Computed values

Formula; Case; Functional; Remark; Activation barrier from the adsorbed reactant [eV]; Energy of the transition state relative to the gas-phase reactant [eV]; Energy of the transition state less that on the clean surface, both relative to the gas [eV]
reaction Ir(EtCp)(CO)2* → Ir(cyclo[C(CHCH3)CHCHCHCH])(CO)2* + H* on Ir(111) precovered with 7.4 O per nm²; 1.61 nm² cell; rev-vdW-DF2; this method missed its lab check on clean surfaces' barriers; 0.93; -1.09; 1.98